DFT results

Calculations on tetragonal copper indium fluoride Cu5InF8 (I-4, No. 82) with SevenNet-0 (machine-learned potential) yield a cell volume per atom of 13.8 Å³ per atom.
Calculations on Ti4MoAl3 (I4/mmm) with GGA-PBEsol yield a ΔH_f of -0.36 eV per atom.
With r²SCAN, we obtain for tetragonal barium ruthenium arsenide BaRuAs (P4/nmm, No. 129) (biaxially strained by +1% in the (001) plane) a min. optical phonon freq. at Γ (imag. as negative) of 62.25 cm^-1.
Calculations on orthorhombic Ga3Al2As4Sb (Imm2, No. 44) with GGA-PBEsol yield a theoretical E_g (direct) of 0.507 eV.